BEEF-vdW run on TiTa2Mo (space group Fm-3m), on the lattice of TiV2Mo finished: electronic DOS in a window of about ±0.2 eV centered on the Fermi energy = 1.252 states/eV per atom, ⟨vF⟩ = 5.250 10⁵ m/s
DFT (PBEsol) run on Ge7C (space group Amm2), (001) plane strained biaxially by -1.6% finished: electronic DOS in a window of about ±0.2 eV centered on the Fermi energy = 0.124 states/eV per atom, elastic strain energy = 4.364 meV/atom, mean biaxial stress (tension positive) = -2.257 GPa
AM05 run on HfTiNbAu (space group P4mm) finished: electronic DOS in a window of about ±0.2 eV centered on the Fermi energy = 1.045 states/eV per atom, ⟨vF⟩ = 3.511 10⁵ m/s
DFT (PBEsol) run on CsCl-type ruthenium aluminide, under uniaxial strain of -2.4% in the [001] direction finished: electronic DOS in a window of about ±0.2 eV centered on the Fermi energy = 0.763 states/eV per atom, ⟨vF⟩ = 5.740 10⁵ m/s, polarization-averaged intraband plasma energy = 7.967 eV, Drude plasma frequency for light polarized in the basal plane = 7.924 eV, ħω_p,c = 8.052 eV, (ρλ)_avg over directions = 5.481 10⁻¹⁶ Ω m²
DFT-LDA run on Nb2Cr3Mo (space group R-3m), ε_biax = +1% in the (0001) plane, all other strains zero finished: electronic DOS in a window of about ±0.2 eV centered on the Fermi energy = 1.275 states/eV per atom
HISS run on Mo2RuNi (space group Pmm2) finished: electronic DOS in a window of about ±0.2 eV centered on the Fermi energy = 0.658 states/eV per atom, ⟨vF⟩ = 4.556 10⁵ m/s
WC run on dhcp palladium (remark: doubtful) finished: electronic DOS in a window of about ±0.2 eV centered on the Fermi energy = 2.175 states/eV per atom
rVV10 run on ordered Hf3Te0.5Se1.5 (space group Amm2), ε_biax = +1.5% in the (001) plane, all other strains zero finished: electronic DOS in a window of about ±0.2 eV centered on the Fermi energy = 0.400 states/eV per atom, elastic strain energy = 7.839 meV/atom, mean biaxial stress (tension positive) = 3.409 GPa
HSE06 hybrid DFT run on HfNb2TaC4 (space group Pmmm) finished: electronic DOS in a window of about ±0.2 eV centered on the Fermi energy = 0.284 states/eV per atom
BLYP run on FePtSi2 (space group P4/mmm) finished: electronic DOS in a window of about ±0.2 eV centered on the Fermi energy = 0.349 states/eV per atom, ⟨vF⟩ = 6.709 10⁵ m/s, spin polarisation in the vicinity of the Fermi level = 7.03 %, largest on-site spin moment = 1.403 μ_B
DFT-LDA run on WTa2Mo6 (space group P-31m) finished: electronic DOS in a window of about ±0.2 eV centered on the Fermi energy = 0.482 states/eV per atom
HSE06 hybrid DFT run on Mn3Cu (space group Pm-3m) (remark: doubtful: the run may have ended in a false, metastable or unconverged electronic or spin state) finished: electronic DOS in a window of about ±0.2 eV centered on the Fermi energy = 0.507 states/eV per atom, spin polarisation in the vicinity of the Fermi level = -23.86 %, largest on-site spin moment = 1.464 μ_B